Calculated properties

| Compound | Symmetry | System | Theory | Remark | Result |
|---|---|---|---|---|---|
| (110) vanadium(IV) carbide surface | Fm-3m | 16.1 Å thick slab, relaxed (1×1) surface cell, cleaved between planes 1.47 Å apart, both surfaces terminated by V and C, topmost C atom | r²SCAN | r2SCAN probably overstates the clean faces' magnetism; the slab has begun to turn into another phase | outward displacement from the ideal bulk position 0.04 Å; displacement parallel to the surface from the ideal bulk site 0.00 Å; q_Bader -1.36 e; minimum C-V distance 2.059 Å |
| AuSn | P63/mmc | (0001) surface, NiAs-type structure, 16.8 Å slab, relaxed in the 1×1 cell, cut between atomic planes 1.40 Å apart, with Sn outermost on one side and Au on the other, on the side cut with Sn outermost, for the Au atom 1.24 Å below the outermost atom | r²SCAN | the clean faces are a reconstruction, which may need heat to form | outward displacement from the ideal bulk position 0.08 Å; displacement parallel to the surface from the ideal bulk site 0.00 Å; q_Bader -0.91 e; minimum Au-Sn distance 2.804 Å |
| (111) boron nitride surface | F-43m | 18.8 Å slab cleaved between layers 1.56 Å apart to expose B and N on opposite faces, positions optimized in the 1×1 cell, nitrogen lying 0.36 Å below the highest atom of the boron face | r²SCAN | may depend on the slab's thickness; the slab has begun to turn into another phase | outward displacement from the ideal bulk position 0.07 Å; displacement parallel to the surface from the ideal bulk site 0.00 Å; q_Bader -2.31 e; minimum N-B distance 1.517 Å; atomic magnetic moment 0.03 μ_B |
| PtSi | Pnma | (100) surface, MnP-type structure, axes b < a < c, 16.8 Å slab, relaxed in the 1×1 cell, cut between atomic planes 0.81 Å apart, with Si outermost on both sides, for the Pt atom 0.82 Å below the outermost atom | r²SCAN | in r2SCAN the structure is unstable, or nearly so, even before it's strained | outward displacement from the ideal bulk position 0.08 Å; displacement parallel to the surface from the ideal bulk site 0.00 Å; q_Bader -1.30 e; minimum Pt-Si distance 2.38 Å |